{"formula": "Fe₃Cr₃S₈", "sg": "#166", "xc": "r²SCAN", "magnetic moment [μB/atom]": 0.29}
{"formula": "CsCrBrCl₂", "sg": "#140", "xc": "r2SCAN+U+rVV10", "magnetic moment [μB/atom]": 0.80}
{"formula": "P₃O₂I₇", "sg": "#6", "xc": "optB86b-vdW", "magnetic moment [μB/atom]": 0.00}
{"formula": "NaCd4Bi3", "sg": "R-3m", "xc": "GGA-PBE", "magnetic moment [μB/atom]": 0.00}
{"formula": "Li₂NiMn₂TiO₈", "sg": "#12", "xc": "r2SCAN+U", "magnetic moment [μB/atom]": 0.00}
{"formula": "Cs₂HgPtF₆", "sg": "#139", "xc": "r2SCAN+rVV10", "magnetic moment [μB/atom]": 0.00}
{"formula": "Li₂ScAlO₄", "sg": "#119", "xc": "r²SCAN", "magnetic moment [μB/atom]": 0.00}
{"formula": "KBaSb", "sg": "#194", "xc": "optB86b-vdW", "magnetic moment [μB/atom]": 0.00}
{"formula": "OsIrB2", "sg": "Pmm2", "xc": "r²SCAN", "magnetic moment [μB/atom]": 0.00}
{"formula": "CuBe₂F₆", "sg": "#15", "xc": "r²SCAN", "remark": "the magnetic order is undecided", "magnetic moment [μB/atom]": 0.11}
{"formula": "VBr2Cl", "sg": "Fddd", "xc": "r2SCAN+U+rVV10", "magnetic moment [μB/atom]": 0.00}
{"formula": "LiErTe2", "sg": "P3m1", "xc": "r2SCAN+rVV10", "remark": "4f moments left out", "magnetic moment [μB/atom]": 0.00}
{"formula": "CsAc₂CuSe₄", "sg": "#63", "xc": "r2SCAN+rVV10", "magnetic moment [μB/atom]": 0.00}
{"formula": "Na5GaSe4", "sg": "P21/m", "xc": "GGA-PBE", "magnetic moment [μB/atom]": 0.00}
{"formula": "LaBiTe₃", "sg": "#166", "xc": "r2SCAN+rVV10", "magnetic moment [μB/atom]": 0.00}
{"formula": "CuBe₃S₄", "sg": "#115", "xc": "r2SCANh", "magnetic moment [μB/atom]": 0.04}